MnRh2Ga (space group P4/mmm), Al substituting for Ga, 1 in 8 | DFT (PBEsol) | substitution energy E_sub -0.64 eV
trigonal mercury telluride (HgTe) (space group No. 154), Pt_Hg, substitution level 1/12 | HSE06 hybrid DFT (remark: doubtful: it includes the strain energy of another functional's geometry) | substitution energy E_sub 0.50 eV
monoclinic As3 In4 P1 (space group No. 6), Se_P, substitution level 1/4 | HSE06 hybrid DFT (remark: doubtful: it includes the strain energy of another functional's geometry) | substitution energy E_sub 0.29 eV
tetragonal Pd1 Ta1 (space group No. 129), Mg_Pd, substitution level 1/16 | SCAN+rVV10 (remark: doubtful: it includes the strain energy of another functional's geometry) | substitution energy E_sub 1.44 eV
K4SnO4 (space group P-1), Ca substituting for K (site 4 of 4), 1 in 16 | MACE-MPA-0 (machine-learned potential) | substitution energy E_sub -2.11 eV
Ca6Sn2NF (space group I4/mmm), Ge substituting for Sn, 1 in 6 | PET-OMat-S (machine-learned potential) | substitution energy E_sub 0.48 eV
In5Al2N3As4 (space group R3m), Sn substituting for In (site 5 of 5), 1 in 15 | SG4 (remark: doubtful: it includes the strain energy of another functional's geometry) | substitution energy E_sub 0.06 eV
Cu2HgGeSe2Te2 (space group C2), In substituting for Hg, 1 in 4 | r2SCAN meta-GGA | substitution energy E_sub -0.21 eV
PtTeSe4 (space group C2/m), Sb substituting for Se (2-fold site), 1 in 24 | HSE06+D3(BJ) (remark: doubtful: it includes the strain energy of another functional's geometry) | substitution energy E_sub -0.27 eV
hcp Al (space group P63/mmc), Pt substituting for Al, 1 in 36 | optB88-vdW (remark: doubtful: it includes the strain energy of another functional's geometry) | substitution energy E_sub -1.74 eV
wolframite-type nickel molybdate (space group No. 13), Zr_Ni, substitution level 1/4 | HSE06 hybrid DFT (remark: not the ground state; doubtful: it includes the strain energy of another functional's geometry) | substitution energy E_sub -4.72 eV
pyrite-type magnesium peroxide, Ta_Mg, substitution level 1/8 | HSE06 hybrid DFT (remark: doubtful: it includes the strain energy of another functional's geometry) | substitution energy E_sub -1.18 eV
tetragonal La1 Mg1 Rh1 Si2 (space group No. 119), Sb_Si, substitution level 1/10 | r2SCAN meta-GGA | substitution energy E_sub -0.25 eV
rock-salt TaC (space group Fm-3m), As substituting for Ta, 1 in 27 | MACE-MPA-0 (machine-learned potential) | substitution energy E_sub 5.29 eV
tetragonal Cu2 Li1 Se4 Ta1 (space group No. 111), W_Ta, substitution level 1/4 | MACE-MPA-0+D3(BJ) (machine-learned potential) | substitution energy E_sub 1.33 eV
Chevrel-phase Mo₃S₄, I_S (4-fold site), substitution level 1/16 | r²SCAN-L (remark: doubtful: it includes the strain energy of another functional's geometry) | substitution energy E_sub 0.93 eV
RbNbS3 (space group Cm), As substituting for S (site 3 of 4), 1 in 18 | HSE06 hybrid DFT | substitution energy E_sub 1.79 eV
tetragonal As1 In4 N2 P1 (space group No. 111), S_P, substitution level 1/4 | SCAN+rVV10 (remark: doubtful: it includes the strain energy of another functional's geometry) | substitution energy E_sub -1.24 eV
orthorhombic Ge2 Si5 Sn7 (space group No. 44), Ga_Sn (site 6 of 7), substitution level 1/14 | DFT (PBEsol) (remark: doubtful: it relaxed to a cell whose proportions differ from the given one's by over 8%) | substitution energy E_sub -0.23 eV
tetragonal Cr3 V1 (space group No. 123), Mn_V, substitution level 1/8 | HSE06 hybrid DFT | substitution energy E_sub 1.99 eV
trigonal Cs2 F6 Mo1 (space group No. 164), Ba_Cs, substitution level 1/6 | rVV10 (remark: doubtful: it includes the strain energy of another functional's geometry) | substitution energy E_sub -2.29 eV
layered LiRhO2 (space group R-3m), Mg substituting for Li, 1 in 13 | r²SCAN+rVV10 | substitution energy E_sub 0.25 eV
tetragonal Ge1 O8 Ti1 Zr2 (space group No. 82), Ga_Ge, substitution level 1/4 | r2SCAN meta-GGA | substitution energy E_sub 1.84 eV
triclinic Cd4 S1 Te5 Zn2 (space group No. 1), Mg_Zn (site 1 of 2), substitution level 1/6 | PET-MAD-S 1.6 (machine-learned potential) | substitution energy E_sub -1.03 eV
InGa3P2Sb2 (space group P-4m2), Ge substituting for Ga (next to 4 Sb), 1 in 12 | HSE06 hybrid DFT | substitution energy E_sub 1.41 eV
rhombohedral P1 S2 Zr2 (space group No. 166), I_S, substitution level 1/14 | MACE-MPA-0 (machine-learned potential) (remark: doubtful: it includes the strain energy of another functional's geometry) | substitution energy E_sub 0.66 eV
tetragonal Ag1 Mg2 Pt9 (space group No. 123), Cu_Mg, substitution level 1/4 | SOGGA11 | substitution energy E_sub 1.95 eV
MgYAu2Zn2 (space group P-3m1), Ga substituting for Zn, 1 in 12 | DFT (PBEsol) | substitution energy E_sub -0.30 eV
cubic yttrium hexaboride (YB₆) (space group No. 221), Pb_Y, substitution level 1/8 | DFT (PBEsol) | substitution energy E_sub 4.13 eV
chalcopyrite cadmium silicon arsenide, Se_As, substitution level 1/16 | HSE06 hybrid DFT (remark: doubtful: it includes the strain energy of another functional's geometry) | substitution energy E_sub 0.73 eV
hexagonal Mo1 Ni3 (space group No. 194), W_Mo, substitution level 1/6 | MACE-MPA-0 (machine-learned potential) | substitution energy E_sub -0.04 eV
tetragonal Au1 La1 O1 (space group No. 129), Ni_Au, substitution level 1/16 | r²SCAN+rVV10 | substitution energy E_sub 2.20 eV